Simulation summary

Compound; Symmetry; System; Theory; Remark; Optical refractive index; Birefringence magnitude; experiment
scheelite-type calcium molybdate; -; -; r2SCAN; of the electrons alone, at long wavelengths; 1.94; 0.00272; refractive index = 2 (powellite), size of the birefringence = 0.011 (powellite, at 589 nm)
zinc blende ZnS; -; -; r2SCAN; of the electrons alone, at long wavelengths; 2.33; 0.000; "refractive index = 2.4 (β); ZnS (wurtzite, P63mc): size of the birefringence = 0.004 (single crystal, at 1400 nm)"
orthorhombic yttrium orthoferrite; Pnma; -; HSE06+D3; of the electrons alone, at long wavelengths; 2.23; 0.0506; "size of the birefringence = 0.034 (single crystal, n_a - n_b, light along c, wavelengths 1100-1800 nm; later compensator data somewhat smaller, polarization rotation spectrum)"
CoTa2O6; P42/mnm; on the r2SCAN+D4 structure; HSE06; on the structure from r²SCAN+D4, of the electrons alone, at long wavelengths; 2.20; 0.0798; -
NaCl-type calcium selenide; -; -; r2SCANh; of the electrons alone, at long wavelengths; 2.21; 0.000; refractive index = 2.274 (B1, at 589 nm)
brucite magnesium hydroxide; P-3m1; -; B3LYP; of the electrons alone, at long wavelengths; 1.53; 0.0131; refractive index = 1.58 (brucite, at 589 nm), size of the birefringence = 0.02 (brucite, at 589 nm, uniaxial positive)
lithium iodide; Fm-3m; -; r2SCAN+D3; of the electrons alone, at long wavelengths; 1.97; 0.000; refractive index = 1.955 (NaCl type, at 589 nm, 291 K)
neodymium aluminate; R-3c; -; r2SCAN+D3; of the electrons alone, at long wavelengths; 2.06; 0.0271; -